| Crystal | Space group | Case | Functional | Binding energy of one added O atom [eV] | Volume that one added O atom takes up [Å³] | Change of the cell's net moment with one O atom added [μB] |
|---|---|---|---|---|---|---|
| monoclinic WNiIr | P21/m, #11 | oxygen interstitial defect (O_i) | r2SCAN | -0.37 | 9.8 | 0.00 |